Simulation summary

Q: What does PBE0-D3(BJ) on r2SCAN+rVV10 geometries give for one H2 molecule in GeSe in the amorphous state (at one cell's lowest site, centred 3.42 Å from the nearest atom of the undisturbed glass, closest contact H to Se 3.21 Å) (remark: not checked against measurements; a learned potential made the glass)?
A: The E(host + dissolved gas) − E(host) − E(free gas) is -0.17 eV.

Q: What does ωB97X-D3(BJ) give for the gas-phase silylation Pt(acac)2 + SiH2Cl2 → Pt(SiHCl2)(acac) + Hacac (Hacac: acetylacetone (enol), acac: acetylacetonate)?
A: The singlet TS entropy with respect to the isolated reactants (step 1 of 2, 298 K, 1 bar) is -149.4 J/(mol K) and the zero-point energy contribution to the transition-state enthalpy relative to the separated reactants (singlet pathway, step 1 of 2) is -2.5 kJ mol⁻¹.